First-principles data

With r²SCAN+rVV10, we obtain for Lu-doped rocksalt Al0.75Sc0.25N with 2.08% of the cation sites substituted (fully relaxed, single Al35Sc12LuN48 SQS) an effective coordination number of N of 5.8 and a mean bond length of N of 2.083 Å.
Calculations on wurtzite-structure AlN containing 16.7 at.% magnesium and 8.33 at.% vanadium relative to total cations (fully relaxed, single Al36Mg8V4N48 SQS) with r²SCAN+rVV10 yield an effective coordination number of N of 3.8 and a mean bond length of N of 1.898 Å.
With r²SCAN+rVV10, we obtain for boron-doped Ga0.75Sc0.25N, hexagonal BN-like polymorph with planarity enforced, 4.17% cation-site doping (fully relaxed, single Ga34Sc12B2N48 SQS) an effective coordination number of N of 3.4 and a mean bond length of N of 1.933 Å.
Calculations on Mg/Ti co-substituted AlN in the layered hexagonal phase, kept flat, with cation-site fractions of 8.33% and 8.33%, respectively (0% biaxial strain relative to the wurtzite phase's (0001) plane, one Al40Mg4Ti4N48 SQS cell) with r²SCAN+rVV10 yield an effective coordination number of N of 3.7 and a mean bond length of N of 1.849 Å.
Calculations on wurtzite-structure AlN containing 16.7 at.% magnesium and 16.7 at.% titanium relative to total cations ((0001) layer biaxially strained by +2%, one Al32Mg8Ti8N48 quasirandom cell, no configurational averaging) with r²SCAN+rVV10 yield an effective coordination number of N of 3.8 and a mean bond length of N of 1.930 Å.
Calculations on rock salt-type GaN:Mg,Ti (8.33% Mg, 8.33% Ti, relative to all cations) (fully relaxed, single Ga40Mg4Ti4N48 SQS) with r²SCAN+rVV10 yield an effective coordination number of N of 5.9 and a mean bond length of N of 2.108 Å.
With r²SCAN+rVV10, we obtain for Al-doped rocksalt Ga0.75Sc0.25N with 50% of the cation sites substituted (fully relaxed, single Al24Sc12Ga12N48 SQS) an effective coordination number of N of 5.8 and a mean bond length of N of 2.096 Å.
Calculations on m-HfO2 (space group P21/c) with substitutional V at 3.12% of cation sites and N at 1.56% of anion sites (fully relaxed, single Hf31VO63N SQS) with r²SCAN+rVV10 yield an effective coordination number of N of 1.0 and a mean bond length of N of 1.622 Å.
Calculations on m-ZrO2 (space group P21/c) with substitutional Nb at 3.12% of cation sites and N at 1.56% of anion sites (fully relaxed, single Zr31NbO63N SQS) with r²SCAN+rVV10 yield an effective coordination number of N of 3.4 and a mean bond length of N of 2.114 Å.
With r²SCAN+rVV10, we obtain for rock salt-type GaN:Ca,Si (4.17% Ca, 4.17% Si, relative to all cations) (fully relaxed, single Ga44Ca2Si2N48 SQS) an effective coordination number of N of 5.7 and a mean bond length of N of 2.100 Å.
Calculations on zinc blende GaN co-doped with 8.33% Zn and 4.17% Ta on the cation sites (fully relaxed, single Ga42Zn4Ta2N48 SQS) with r²SCAN+rVV10 yield an effective coordination number of N of 3.9 and a mean bond length of N of 1.951 Å.
Calculations on wurtzite Al0.75Sc0.25N with Si on 4.17% of the cation sites and C on 4.17% of the anion sites (stress-free, one quasi-random Al34Sc12Si2C2N46 cell) with r²SCAN+rVV10 yield an effective coordination number of N of 3.8, a mean bond length of N of 1.927 Å, an effective coordination number of C of 3.9 and a mean bond length of C of 1.925 Å.
Calculations on wurtzite-structure AlN containing 8.33 at.% magnesium and 8.33 at.% silicon relative to total cations ((0001) layer biaxially strained by -3%, one Al40Mg4Si4N48 quasirandom cell, no configurational averaging) with r²SCAN+rVV10 yield an effective coordination number of N of 3.8 and a mean bond length of N of 1.853 Å.
With r²SCAN+rVV10, we obtain for lutetium-doped Ga0.75Sc0.25N, hexagonal BN-like polymorph with planarity enforced, 16.7% cation-site doping (fully relaxed, single Ga28Sc12Lu8N48 SQS) an effective coordination number of N of 4.1 and a mean bond length of N of 2.065 Å.
Calculations on wurtzite-structure AlN containing 16.7 at.% zinc and 16.7 at.% titanium relative to total cations ((0001) layer biaxially strained by -3%, one Al32Zn8Ti8N48 quasirandom cell, no configurational averaging) with r²SCAN+rVV10 yield an effective coordination number of N of 3.9 and a mean bond length of N of 1.887 Å.
With r²SCAN+rVV10, we obtain for wurtzite GaN with Ca on 25% of the cation sites and Hf on 25% of the cation sites (stress-free, one quasi-random Ga24Ca12Hf12N48 cell) an effective coordination number of N of 3.4 and a mean bond length of N of 2.020 Å.
With r²SCAN+rVV10, we obtain for zinc blende GaN with Ca on 12.5% of the cation sites and Zr on 12.5% of the cation sites (stress-free, one quasi-random Ga36Ca6Zr6N48 cell) an effective coordination number of N of 3.7 and a mean bond length of N of 1.986 Å.
Calculations on zinc-blende-type Al0.75Sc0.25N alloyed with Gd at a cation fraction of 12.5% (fully relaxed, single Al30Sc12Gd6N48 SQS) with r²SCAN+rVV10 yield an effective coordination number of N of 3.7 and a mean bond length of N of 1.968 Å.
Calculations on antipolar HfO2 (orthorhombic, Pbca, No. 61) with site occupancies of 3.12% Nb (cation) and 1.56% N (anion) (fully relaxed, single Hf31NbO63N SQS) with r²SCAN+rVV10 yield an effective coordination number of N of 2.0 and a mean bond length of N of 1.939 Å.
Calculations on zinc blende GaN co-doped with 6.25% Zn and 2.08% Mo on the cation sites (fully relaxed, single Ga44Zn3MoN48 SQS) with r²SCAN+rVV10 yield an effective coordination number of N of 4.0 and a mean bond length of N of 1.946 Å.
With r²SCAN+rVV10, we obtain for Be/Si co-substituted AlN in the layered hexagonal phase, kept flat, with cation-site fractions of 12.5% and 12.5%, respectively (fully relaxed, single Al36Be6Si6N48 SQS) an effective coordination number of N of 4.3 and a mean bond length of N of 1.895 Å.
With r²SCAN+rVV10, we obtain for rock salt AlN with Zn on 8.33% of the cation sites and Zr on 8.33% of the cation sites (stress-free, one quasi-random Al40Zn4Zr4N48 cell) an effective coordination number of N of 5.8 and a mean bond length of N of 2.053 Å.
With r²SCAN+rVV10, we obtain for Mg/Ti co-substituted GaN in the layered hexagonal phase, kept flat, with cation-site fractions of 25% and 25%, respectively (fully relaxed, single Ga24Mg12Ti12N48 SQS) an effective coordination number of N of 4.3 and a mean bond length of N of 2.013 Å.
Calculations on Zn/V co-substituted AlN in the layered hexagonal phase, kept flat, with cation-site fractions of 33.3% and 16.7%, respectively (fully relaxed, single Al24Zn16V8N48 SQS) with r²SCAN+rVV10 yield an effective coordination number of N of 4.1 and a mean bond length of N of 1.946 Å.
Calculations on Al0.75Sc0.25N in the NaCl (B1) structure with 12.5% hafnium on the metal sites and compensating metal vacancies on 4.17% of them (fully relaxed, single Al28Sc12Hf6N48 SQS) with r²SCAN+rVV10 yield an effective coordination number of N of 5.5 and a mean bond length of N of 2.102 Å.
Calculations on lanthanum-doped Al0.75Sc0.25N, hexagonal BN-like polymorph with planarity enforced, 16.7% cation-site doping (+1% biaxial strain relative to the wurtzite phase's (0001) plane, one Al28Sc12La8N48 SQS cell) with r²SCAN+rVV10 yield an effective coordination number of N of 3.2 and a mean bond length of N of 1.937 Å.
With r²SCAN+rVV10, we obtain for wurtzite-structure AlN containing 16.7 at.% beryllium and 16.7 at.% hafnium relative to total cations (fully relaxed, single Al32Be8Hf8N48 SQS) an effective coordination number of N of 3.9 and a mean bond length of N of 1.901 Å.
With r²SCAN+rVV10, we obtain for wurtzite Al0.67Sc0.33N with Si on 4.17% of the cation sites and C on 4.17% of the anion sites (stress-free, one quasi-random Al30Sc16Si2C2N46 cell) an effective coordination number of N of 3.7, a mean bond length of N of 1.937 Å, an effective coordination number of C of 3.9 and a mean bond length of C of 1.991 Å.
With r²SCAN+rVV10, we obtain for layered hexagonal (held flat) Al0.83Sc0.17N with In on 16.7% of the cation sites (stress-free, one quasi-random Al32Sc8In8N48 cell) an effective coordination number of N of 4.3 and a mean bond length of N of 2.011 Å.
Calculations on layered hexagonal (held flat) Al0.67Sc0.33N with B on 12.5% of the cation sites (stress-free, one quasi-random Al26Sc16B6N48 cell) with r²SCAN+rVV10 yield an effective coordination number of N of 3.1 and a mean bond length of N of 1.825 Å.
Calculations on wurtzite-structure GaN containing 8.33 at.% calcium and 8.33 at.% zirconium relative to total cations ((0001) layer biaxially strained by +2%, one Ga40Ca4Zr4N48 quasirandom cell, no configurational averaging) with r²SCAN+rVV10 yield an effective coordination number of N of 3.8 and a mean bond length of N of 1.987 Å.
Calculations on wurtzite Al0.67Sc0.33N with 16.7% La on the cation sublattice (fully relaxed, single Al24Sc16La8N48 SQS) with r²SCAN+rVV10 yield an effective coordination number of N of 3.4 and a mean bond length of N of 1.990 Å.